## TeSeO4 [P-1, #2]
PBEsol+D3(BJ) results
remark: doubtful
hole eff. mass (directional harmonic avg.): 2.046 m₀